Relaxed structures from a DFT study of an O vacancy near the interface of monoclinic ZrO2(001) on amorphous SiO2

They can include metastable forms and reference structures, such as a clean host or a free molecule. Learned potentials proposed many of the starting structures, and made any amorphous part.

A periodic cell (O177Si39Zr50, charge +1, net moment 1 μB), relaxed in HSE06:
266
Lattice="11.5549 0 0 0.1303 11.6515 0 0 0 26.6745" pbc="T T T"
O 3.377 11.283 0.013
O 7.991 8.863 0.114
O 10.864 1.619 0.163
O 0.485 4.144 0.168
O 1.129 6.841 0.168
O 2.869 8.674 0.235
O 6.379 4.163 0.32
O 9.741 5.404 0.579
O 7.465 0.313 0.68
O 0.563 9.426 0.658
Zr 5.72 11.483 0.759
O 5.44 7.07 0.879
Zr 3.521 6.805 1.048
Zr 10.049 9.067 1.004
Zr 7.95 4.531 1.31
Zr 9.199 0.776 1.446
Zr 0.865 2.275 1.399
Zr 4.984 3.297 1.467
Zr 0.132 5.67 1.635
Zr 6.869 8.024 1.715
Zr 2.446 10.186 1.67
O 8.487 2.709 1.833
O 3.732 4.875 1.798
O 1.292 0.348 1.906
O 5.966 9.805 1.943
O 10.733 7.439 2.051
O 5.579 1.526 2.44
O 10.204 10.78 2.415
O 7.809 6.222 2.518
O 0.895 3.888 2.641
O 3.343 8.479 2.677
O 8.699 8.733 2.748
O 3.995 11.097 2.743
O 10.921 1.755 2.817
O 1.825 6.331 2.78
O 6.428 4.032 2.869
O 3.395 2.763 3.057
O 8.222 0.563 3.313
O 10.388 5.179 3.256
O 1.284 9.832 3.36
O 5.957 7.653 3.564
Zr 0.239 0.018 3.744
Zr 2.67 4.625 3.73
Zr 7.243 2.293 3.778
Zr 9.589 7.049 3.774
Zr 4.919 9.437 3.809
Zr 4.011 1.091 4.048
Zr 8.76 10.387 4.141
Zr 10.952 3.41 4.225
Zr 6.393 5.751 4.239
Zr 1.829 8.003 4.203
O 1.985 0.752 4.493
O 4.392 5.358 4.516
O 6.749 10.114 4.515
O 8.955 3.06 4.568
O 11.354 7.602 4.609
O 5.906 1.347 5.074
O 10.631 10.66 5.085
O 1.325 3.677 5.152
O 8.289 6 5.169
O 3.7 8.326 5.228
O 11.286 1.486 5.401
O 6.698 3.808 5.437
O 2.125 6.123 5.432
O 9.07 8.459 5.416
O 4.449 10.819 5.374
O 3.631 2.16 5.862
O 10.59 4.447 6.001
O 1.397 9.049 5.968
O 8.361 11.429 5.952
O 6.013 6.65 6.096
Zr 1.632 1.752 6.351
Zr 8.563 4.092 6.422
Zr 3.975 6.404 6.44
Zr 10.969 8.68 6.407
Zr 6.359 11.053 6.353
Zr 9.994 0.425 6.762
Zr 5.368 2.785 6.761
Zr 0.799 5.108 6.84
Zr 7.776 7.414 6.846
Zr 3.157 9.738 6.805
O 6.803 9.203 7.149
O 2.215 11.558 7.104
O 9.074 2.266 7.19
O 4.441 4.585 7.207
O 11.44 6.914 7.288
O 6.249 1.072 7.692
O 10.972 10.369 7.678
O 1.667 3.393 7.761
O 8.639 5.713 7.814
O 4.038 8.023 7.82
O 0.135 1.288 8.003
O 7.101 3.648 8.041
O 4.856 10.595 7.975
O 2.492 5.954 8.078
O 9.459 8.25 8.084
O 2.035 9.383 8.548
O 8.891 0.082 8.552
O 4.285 2.44 8.55
O 11.248 4.746 8.66
O 6.726 7.096 8.726
Zr 1.121 11.212 8.943
Zr 7.991 1.893 8.96
Zr 3.362 4.247 9.037
Zr 5.732 8.883 9.005
Zr 10.329 6.567 9.138
Zr 4.741 0.61 9.33
Zr 0.171 2.926 9.428
Zr 9.463 9.922 9.4
Zr 7.165 5.259 9.487
Zr 2.523 7.625 9.507
O 2.743 0.245 9.726
O 7.472 9.604 9.78
O 9.73 2.442 9.925
O 5.153 4.927 9.919
O 0.549 7.159 9.973
O 11.342 10.232 10.234
O 6.636 0.861 10.29
O 2.035 3.215 10.358
O 9.029 5.414 10.428
O 4.456 7.813 10.438
O 0.491 0.997 10.609
O 7.417 3.315 10.573
O 5.206 10.309 10.566
O 2.876 5.645 10.681
O 9.794 7.96 10.796
O 4.358 1.651 11.098
O 2.133 8.915 11.151
O 9.05 11.043 11.182
O 11.343 3.912 11.297
Zr 2.346 1.22 11.596
Zr 9.294 3.652 11.637
O 6.762 6.187 11.574
Zr 4.756 5.972 11.687
Zr 7.132 10.546 11.666
Zr 6.183 2.225 11.83
Zr 0.12 8.309 11.775
Zr 3.883 9.548 11.944
Zr 10.846 11.628 11.887
Zr 1.571 4.637 12.09
O 7.597 8.841 12.432
O 3.064 11.238 12.379
O 5.048 3.888 12.528
Zr 8.475 7.103 12.477
O 1.478 6.929 12.619
O 11.097 9.911 12.731
O 7.263 0.693 12.917
O 9.707 1.658 12.859
O 2.582 2.926 12.913
O 7.685 3.092 13.081
O 9.417 4.995 13.115
O 4.019 7.786 13.05
O 5.504 10.621 13.134
O 0.709 0.63 13.209
O 3.312 5.459 13.32
O 10.567 7.117 13.267
O 4.81 1.621 13.638
Si 4.049 3.134 13.586
Si 2.735 6.95 13.635
Si 8.309 1.72 13.686
O 0.461 4.829 13.685
Si 10.652 5.611 13.985
Si 5.06 0.075 14.274
O 1.604 9.893 14.31
O 8.146 7.016 14.452
Si 0.839 11.357 14.524
O 4.007 3.608 15.081
O 2.302 7.478 15.105
O 10.876 11.088 15.074
O 3.936 11.197 15.098
O 8.24 1.689 15.306
O 6.162 0.268 15.423
O 10.421 5.331 15.565
Si 1.642 8.881 15.592
O 9.08 9.17 15.633
O 1.503 0.364 15.791
Si 8.344 7.73 15.874
O 0.109 8.769 16.079
Si 10.457 9.87 16.07
Si 6.933 1.395 16.267
Si 2.934 11.212 16.346
O 6.054 2.752 16.496
Si 4.672 3.614 16.538
O 6.909 7.904 16.573
O 2.539 9.668 16.699
O 4.842 5.171 16.907
O 9.199 6.952 17.035
Si 10.363 5.839 17.096
O 3.552 2.966 17.489
O 0.248 6.463 17.473
O 10.302 10.499 17.531
O 3.43 0.316 17.616
O 7.26 0.753 17.708
O 4.665 7.727 17.745
Si 6.167 8.352 17.918
Si 4.257 6.177 18.039
O 6.395 9.943 18.009
O 2.675 6.011 18.238
O 10.092 4.74 18.296
Si 3.111 1.713 18.379
O 1.534 1.75 18.695
Si 1.213 6.428 18.758
Si 7.109 11.186 18.758
Si 10.143 10.78 19.095
O 6.695 7.728 19.335
O 10.803 0.491 19.444
O 4.998 5.709 19.393
O 1.301 7.888 19.427
O 8.554 10.85 19.425
O 4.03 1.791 19.692
Si 0.402 1.543 19.835
Si 10.782 4.472 19.768
O 0.573 5.383 19.822
O 10.841 9.581 19.937
O 6.043 11.569 19.902
O 11.206 2.943 20.036
Si 6.17 6.463 20.193
O 7.393 5.457 20.446
Si 0.736 9.021 20.423
O 1.865 10.215 20.404
Si 4.874 0.849 20.688
O 9.807 4.833 21.018
O 1.207 1.014 21.166
O 3.72 0.003 21.486
Si 2.258 11.359 21.477
O 5.827 1.757 21.607
O 5.503 6.84 21.635
Si 8.346 5.005 21.664
O 5.212 4.216 22.137
O 7.738 3.609 22.298
Si 6.23 3.014 22.512
Si 5.059 5.721 22.715
O 8.327 6.195 22.797
O 1.836 10.752 22.935
O 3.572 5.872 23.273
O 5.987 2.461 24.035
O 6.044 5.825 23.998
O 10.884 10.237 23.977
Si 7.429 6.619 24.095
Si 0.913 10.353 24.154
O 7.1 8.182 24.35
O 9.912 0.86 24.529
O 3.568 1.216 24.525
O 1.638 4.836 24.493
O 8.269 10.416 24.516
O 0.072 2.815 24.599
Si 3.187 5.177 24.688
O 10.695 5.325 24.858
O 1.377 8.996 24.861
Si 9.716 10.946 24.873
Si 4.688 2.356 24.979
O 3.979 3.792 24.998
O 0.992 0.225 25.114
Si 0.341 4.306 25.22
Si 11.21 1.441 25.265
O 8.225 6.101 25.41
Si 7.288 9.428 25.376
Si 2.611 0.753 25.746
Si 9.783 6.241 25.834
O 3.487 6.149 25.895
O 6 10.265 25.85
O 10.261 7.754 26.044
Si 1.358 8.37 26.37
O 5.014 1.867 26.519
O 9.952 10.821 26.471
O 2.128 2.038 26.555

A periodic cell (O177Si39Zr50, charge +1, net moment 1 μB), relaxed in HSE06:
266
Lattice="11.5549 0 0 0.1303 11.6515 0 0 0 26.6745" pbc="T T T"
O 10.621 1.81 0.132
O 0.535 4.106 0.087
O 2.884 8.694 0.097
O 8.022 8.901 0.108
O 3.498 11.411 0.093
O 1.161 6.784 0.201
O 6.242 4.183 0.348
O 2.793 2.294 0.517
O 9.732 5.357 0.546
O 0.594 9.379 0.501
O 7.533 0.269 0.628
Zr 5.769 11.495 0.685
O 5.478 7.089 0.797
Zr 3.567 6.822 1.014
Zr 10.08 9.073 0.995
Zr 0.812 2.248 1.276
Zr 7.839 4.518 1.281
Zr 9.195 0.803 1.442
Zr 4.793 3.216 1.425
Zr 0.135 5.627 1.62
Zr 2.445 10.183 1.574
Zr 6.873 8.051 1.695
O 1.224 0.319 1.806
O 8.399 2.71 1.849
O 3.686 4.927 1.795
O 5.929 9.818 1.905
O 10.734 7.416 2.03
O 5.512 1.464 2.379
O 10.196 10.785 2.402
O 7.798 6.217 2.489
O 0.915 3.812 2.579
O 3.316 8.447 2.586
O 8.7 8.727 2.739
O 10.928 1.75 2.78
O 1.742 6.319 2.817
O 3.901 11.046 2.808
O 6.368 4.034 2.867
O 3.56 2.868 3.249
O 8.198 0.564 3.308
O 10.414 5.163 3.254
O 1.257 9.816 3.275
O 5.931 7.647 3.512
Zr 0.232 0.003 3.695
Zr 7.215 2.317 3.744
Zr 2.659 4.653 3.74
Zr 9.582 7.034 3.75
Zr 4.89 9.434 3.781
Zr 4.006 1.066 4.052
Zr 8.743 10.392 4.119
Zr 10.952 3.386 4.198
Zr 6.376 5.743 4.205
Zr 1.794 8.007 4.153
O 1.96 0.781 4.447
O 4.374 5.419 4.514
O 6.726 10.103 4.495
O 8.942 3.052 4.553
O 11.333 7.606 4.598
O 5.898 1.339 5.058
O 1.312 3.674 5.136
O 8.279 5.989 5.149
O 10.623 10.657 5.06
O 3.666 8.329 5.181
O 11.264 1.479 5.383
O 6.682 3.805 5.431
O 2.106 6.122 5.439
O 9.055 8.448 5.408
O 4.442 10.806 5.382
O 3.622 2.076 5.927
O 1.376 9.062 5.931
O 8.353 11.41 5.947
O 10.582 4.433 5.989
O 6.007 6.66 6.079
Zr 1.614 1.747 6.335
Zr 6.347 11.046 6.338
Zr 8.555 4.086 6.4
Zr 3.968 6.406 6.419
Zr 10.954 8.682 6.388
Zr 9.982 0.422 6.741
Zr 5.356 2.773 6.747
Zr 0.782 5.106 6.821
Zr 7.766 7.407 6.827
Zr 3.135 9.735 6.775
O 6.797 9.201 7.147
O 2.177 11.542 7.085
O 9.067 2.263 7.188
O 4.418 4.576 7.184
O 11.425 6.914 7.28
O 6.244 1.067 7.686
O 1.653 3.393 7.749
O 10.957 10.371 7.668
O 8.633 5.71 7.813
O 4.026 8.033 7.794
O 0.121 1.289 8.001
O 7.097 3.648 8.039
O 4.844 10.596 7.972
O 2.483 5.958 8.073
O 9.449 8.251 8.082
O 8.882 0.084 8.55
O 2.011 9.374 8.528
O 4.3 2.451 8.57
O 11.234 4.746 8.66
O 6.712 7.09 8.72
Zr 1.107 11.205 8.928
Zr 7.987 1.894 8.954
Zr 3.351 4.245 9.018
Zr 5.722 8.881 8.988
Zr 10.323 6.572 9.126
Zr 4.739 0.608 9.316
Zr 0.157 2.926 9.418
Zr 9.449 9.924 9.388
Zr 7.161 5.255 9.476
Zr 2.51 7.624 9.482
O 2.734 0.24 9.714
O 7.46 9.598 9.785
O 9.72 2.444 9.944
O 5.148 4.93 9.909
O 0.538 7.165 9.967
O 11.327 10.227 10.236
O 6.629 0.86 10.288
O 2.023 3.211 10.345
O 4.439 7.809 10.42
O 9.018 5.431 10.461
O 0.483 0.993 10.613
O 7.409 3.32 10.578
O 5.199 10.307 10.564
O 2.864 5.639 10.669
O 9.784 7.969 10.792
O 4.35 1.634 11.102
O 2.121 8.93 11.133
O 9.032 11.047 11.181
O 11.335 3.917 11.3
Zr 2.344 1.213 11.578
O 6.752 6.192 11.58
Zr 9.29 3.668 11.652
Zr 4.751 5.974 11.666
Zr 7.124 10.54 11.664
Zr 6.174 2.226 11.823
Zr 0.113 8.332 11.759
Zr 3.866 9.552 11.927
Zr 10.828 11.637 11.884
Zr 1.568 4.634 12.067
O 7.609 8.837 12.442
O 3.039 11.236 12.394
O 5.034 3.871 12.537
Zr 8.479 7.1 12.454
O 1.476 6.953 12.611
O 11.077 9.924 12.747
O 7.239 0.696 12.931
O 9.685 1.651 12.887
O 2.562 2.917 12.899
O 4.018 7.794 13.035
O 7.666 3.1 13.085
O 5.493 10.612 13.139
O 0.654 0.615 13.244
O 9.453 4.962 13.184
O 10.567 7.119 13.241
O 3.314 5.46 13.299
Si 4.024 3.116 13.581
Si 2.74 6.948 13.613
O 4.775 1.602 13.65
Si 8.281 1.728 13.697
O 0.494 4.84 13.688
Si 10.696 5.637 13.997
Si 5.037 0.059 14.278
O 1.585 9.872 14.319
O 8.156 6.99 14.45
Si 0.801 11.326 14.542
O 3.95 3.577 15.085
O 2.333 7.452 15.103
O 3.93 11.143 15.115
O 10.873 11.028 15.185
O 8.189 1.714 15.324
O 6.121 0.276 15.446
O 10.593 5.476 15.618
Si 1.639 8.836 15.576
O 9.067 9.12 15.717
O 1.493 0.347 15.79
Si 8.307 7.679 15.88
O 0.104 8.651 16.035
Si 10.474 9.767 16.123
Si 6.884 1.41 16.283
Si 2.908 11.177 16.341
O 5.986 2.756 16.54
Si 4.587 3.598 16.549
O 6.853 7.887 16.534
O 2.485 9.64 16.716
O 4.688 5.167 16.913
O 9.094 6.864 17.073
Si 10.362 5.878 17.16
O 3.478 2.93 17.509
O 3.386 0.27 17.63
O 7.229 0.761 17.73
O 4.623 7.75 17.732
O 10.408 10.257 17.66
O 0.109 6.65 17.772
Si 6.133 8.36 17.879
Si 4.199 6.211 18.048
O 6.365 9.951 17.966
O 10.147 4.666 18.264
O 2.614 6.16 18.33
Si 3.064 1.663 18.392
O 1.493 1.687 18.753
Si 7.071 11.173 18.751
Si 1.161 6.389 18.952
Si 10.116 10.685 19.162
O 6.677 7.753 19.294
O 4.987 5.727 19.368
O 8.525 10.797 19.409
O 10.816 0.364 19.502
O 3.979 1.725 19.708
Si 10.777 4.364 19.754
O 0.641 5.155 19.843
Si 0.373 1.463 19.892
O 6.009 11.514 19.919
O 1.192 7.687 19.963
O 11.099 2.819 20.068
Si 6.166 6.486 20.157
O 10.791 9.531 20.159
O 7.405 5.495 20.392
Si 0.703 9.057 20.556
O 1.874 10.145 20.566
Si 4.859 0.825 20.703
O 9.819 4.849 20.965
O 1.179 0.949 21.236
O 5.83 1.78 21.543
Si 8.357 5.029 21.608
O 5.503 6.876 21.592
Si 2.263 11.351 21.624
O 3.846 11.65 21.572
O 5.253 4.256 22.086
O 7.768 3.616 22.201
Si 6.261 3.04 22.438
Si 5.08 5.755 22.683
O 8.356 6.211 22.741
O 1.799 10.689 23.068
O 3.588 5.881 23.231
Si 0.8 9.523 23.566
O 6.074 5.891 23.949
O 10.865 9.919 23.908
O 6.07 2.482 23.951
Si 7.479 6.649 24.055
O 7.216 8.22 24.307
O 10.252 0.684 24.4
O 1.728 4.696 24.449
O 11.357 2.98 24.512
O 8.38 10.461 24.522
O 1.347 8.49 24.641
O 3.559 1.442 24.663
Si 3.239 5.188 24.667
O 10.815 5.511 24.835
Si 9.887 10.856 24.849
Si 4.833 2.442 24.974
O 4.177 3.908 25.011
Si 0.346 4.367 25.155
Si 11.217 1.597 25.292
Si 7.372 9.469 25.348
O 8.253 6.073 25.355
O 1.159 1.022 25.702
O 3.456 6.222 25.832
Si 9.79 6.251 25.844
O 6.053 10.278 25.769
Si 2.786 1.088 26.052
O 10.238 7.767 26.057
Si 1.386 8.266 26.283
O 5.264 1.852 26.435
O 10.077 10.801 26.445

A periodic cell (O177Si39Zr50), relaxed in HSE06:
266
Lattice="11.5549 0 0 0.1303 11.6515 0 0 0 26.6745" pbc="T T T"
O 10.608 1.821 0.128
O 0.543 4.11 0.074
O 2.879 8.701 0.061
O 8.021 8.9 0.108
O 3.498 11.417 0.095
O 1.169 6.806 0.188
O 6.238 4.187 0.349
O 2.811 2.297 0.531
O 9.735 5.348 0.546
O 0.599 9.376 0.476
O 7.525 0.271 0.633
Zr 5.765 11.49 0.667
O 5.458 7.104 0.802
Zr 3.537 6.834 0.988
Zr 10.092 9.078 0.975
Zr 0.81 2.249 1.257
Zr 7.84 4.516 1.277
Zr 9.198 0.794 1.423
Zr 4.785 3.219 1.418
Zr 2.43 10.173 1.543
Zr 0.145 5.642 1.597
Zr 6.87 8.052 1.681
O 1.218 0.319 1.8
O 8.395 2.708 1.845
O 3.68 4.933 1.79
O 5.928 9.822 1.902
O 10.742 7.42 2.032
O 5.51 1.472 2.383
O 10.199 10.79 2.405
O 7.799 6.221 2.482
O 0.92 3.821 2.566
O 3.309 8.457 2.57
O 8.702 8.732 2.739
O 10.932 1.759 2.775
O 1.744 6.33 2.81
O 3.892 11.048 2.805
O 6.373 4.042 2.869
O 10.421 5.17 3.249
O 8.2 0.566 3.306
O 3.563 2.877 3.254
O 1.25 9.817 3.265
O 5.934 7.653 3.512
Zr 0.233 0.007 3.685
Zr 7.217 2.317 3.734
Zr 2.66 4.66 3.726
Zr 9.587 7.038 3.739
Zr 4.888 9.441 3.767
Zr 4.007 1.067 4.041
Zr 1.791 8.017 4.142
Zr 8.746 10.396 4.111
Zr 10.955 3.395 4.184
Zr 6.377 5.752 4.197
O 1.96 0.788 4.444
O 4.375 5.427 4.512
O 6.726 10.112 4.492
O 8.944 3.059 4.55
O 11.334 7.612 4.6
O 5.899 1.341 5.057
O 1.311 3.678 5.13
O 8.279 5.993 5.147
O 10.624 10.659 5.06
O 3.662 8.335 5.171
O 11.264 1.483 5.383
O 6.683 3.807 5.434
O 2.105 6.126 5.436
O 9.056 8.451 5.41
O 4.441 10.81 5.378
O 3.624 2.077 5.928
O 1.377 9.07 5.929
O 8.355 11.414 5.948
O 10.584 4.439 5.987
O 6.009 6.667 6.079
Zr 1.615 1.753 6.329
Zr 6.349 11.052 6.332
Zr 8.558 4.091 6.394
Zr 3.968 6.412 6.411
Zr 10.954 8.69 6.385
Zr 9.984 0.427 6.738
Zr 5.358 2.777 6.742
Zr 0.783 5.112 6.815
Zr 7.769 7.412 6.824
Zr 3.136 9.742 6.769
O 6.8 9.207 7.146
O 2.176 11.548 7.083
O 9.071 2.269 7.19
O 4.419 4.582 7.181
O 11.428 6.921 7.281
O 6.248 1.074 7.686
O 1.656 3.401 7.746
O 10.961 10.378 7.672
O 8.638 5.717 7.815
O 4.029 8.042 7.789
O 0.124 1.297 8.008
O 7.104 3.656 8.044
O 4.847 10.605 7.97
O 2.487 5.968 8.071
O 9.452 8.26 8.085
O 2.016 9.384 8.529
O 8.887 0.093 8.553
O 4.306 2.461 8.57
O 11.238 4.754 8.663
O 6.718 7.098 8.724
Zr 1.111 11.215 8.931
Zr 7.995 1.904 8.959
Zr 3.355 4.255 9.014
Zr 5.728 8.89 8.986
Zr 10.328 6.582 9.129
Zr 4.746 0.617 9.313
Zr 0.159 2.934 9.422
Zr 9.456 9.933 9.394
Zr 7.171 5.261 9.479
Zr 2.515 7.633 9.481
O 2.738 0.256 9.71
O 7.464 9.609 9.787
O 5.156 4.94 9.908
O 9.724 2.455 9.954
O 0.544 7.174 9.969
O 11.333 10.24 10.243
O 6.634 0.87 10.29
O 2.028 3.221 10.345
O 4.445 7.819 10.416
O 9.027 5.438 10.471
O 0.489 1.004 10.628
O 7.415 3.33 10.585
O 5.201 10.316 10.563
O 2.871 5.648 10.665
O 9.791 7.98 10.793
O 4.355 1.641 11.1
O 2.127 8.936 11.135
O 9.036 11.061 11.186
O 11.341 3.925 11.307
Zr 2.354 1.225 11.58
O 6.76 6.201 11.591
Zr 9.297 3.681 11.669
Zr 4.759 5.981 11.665
Zr 7.128 10.552 11.666
Zr 6.178 2.235 11.829
Zr 0.118 8.34 11.766
Zr 3.871 9.561 11.929
Zr 10.832 11.646 11.902
Zr 1.574 4.644 12.07
O 7.615 8.85 12.447
O 3.029 11.24 12.388
O 5.037 3.878 12.538
Zr 8.486 7.113 12.477
O 1.486 6.957 12.61
O 11.06 9.924 12.752
O 7.24 0.71 12.938
O 9.681 1.662 12.904
O 2.568 2.926 12.903
O 4.028 7.798 13.029
O 7.665 3.115 13.092
O 5.497 10.631 13.135
O 9.474 4.957 13.218
O 10.577 7.12 13.238
O 0.634 0.599 13.278
O 3.326 5.464 13.293
O 4.774 1.612 13.649
Si 4.029 3.129 13.591
Si 2.751 6.951 13.612
Si 8.275 1.744 13.716
O 0.509 4.847 13.693
Si 10.717 5.65 14.024
Si 5.039 0.071 14.285
O 1.576 9.855 14.325
O 8.172 7.003 14.463
Si 0.792 11.307 14.577
O 3.963 3.593 15.092
O 2.351 7.442 15.102
O 3.93 11.136 15.1
O 10.882 10.997 15.25
O 8.171 1.736 15.34
O 6.112 0.299 15.457
O 10.66 5.535 15.648
Si 1.651 8.821 15.587
O 1.506 0.334 15.803
O 9.09 9.099 15.776
Si 8.315 7.666 15.913
O 0.124 8.617 16.047
Si 10.499 9.735 16.205
Si 6.872 1.425 16.315
Si 2.925 11.164 16.347
O 6.85 7.875 16.54
O 5.97 2.773 16.571
Si 4.558 3.607 16.58
O 2.514 9.625 16.708
O 4.605 5.176 16.954
O 9.075 6.817 17.093
Si 10.393 5.894 17.206
O 3.449 2.905 17.509
O 3.423 0.257 17.621
O 7.225 0.762 17.748
O 4.628 7.762 17.749
O 10.457 10.175 17.746
O 0.075 6.706 17.88
Si 6.14 8.359 17.891
O 6.392 9.947 17.971
Si 4.154 6.243 18.095
O 10.185 4.643 18.264
Si 3.066 1.631 18.405
O 2.582 6.262 18.418
O 1.5 1.63 18.761
Si 7.1 11.161 18.776
Si 1.128 6.472 19.085
O 6.692 7.743 19.299
Si 10.164 10.612 19.263
O 4.979 5.737 19.386
O 8.549 10.78 19.42
O 10.823 0.338 19.534
O 4.007 1.706 19.7
Si 10.809 4.337 19.761
Si 0.391 1.421 19.923
O 0.657 5.14 19.87
O 6.026 11.493 19.938
O 11.125 2.794 20.066
Si 6.176 6.48 20.161
O 1.112 7.681 20.156
O 10.773 9.52 20.314
O 7.407 5.476 20.388
O 1.826 10.139 20.613
Si 4.852 0.79 20.718
Si 0.657 9.023 20.934
O 9.822 4.816 20.958
O 1.208 0.965 21.267
O 5.823 1.761 21.552
Si 8.365 5.005 21.599
O 5.53 6.873 21.604
O 3.844 11.635 21.584
Si 2.244 11.314 21.669
O 5.265 4.248 22.087
O 7.772 3.594 22.195
Si 6.264 3.022 22.431
Si 5.091 5.748 22.682
O 8.356 6.184 22.74
O 1.778 10.713 23.128
O 3.595 5.868 23.219
Si 0.759 9.412 23.354
O 10.869 9.881 23.929
O 6.077 2.481 23.954
O 6.072 5.889 23.958
Si 7.483 6.639 24.049
O 7.234 8.212 24.305
O 10.26 0.673 24.404
O 1.729 4.684 24.436
O 11.343 2.982 24.506
O 8.392 10.468 24.537
O 1.306 8.46 24.58
O 3.561 1.444 24.667
Si 3.239 5.181 24.651
O 10.815 5.511 24.831
Si 9.926 10.824 24.832
Si 4.838 2.441 24.97
O 4.178 3.905 25.012
Si 0.346 4.365 25.14
Si 11.209 1.597 25.285
Si 7.387 9.47 25.338
O 8.25 6.058 25.355
O 1.158 1.072 25.744
O 3.457 6.211 25.819
Si 9.786 6.24 25.841
O 6.059 10.271 25.765
Si 2.79 1.096 26.054
O 10.224 7.754 26.071
Si 1.381 8.283 26.197
O 5.27 1.852 26.433
O 10.07 10.807 26.452
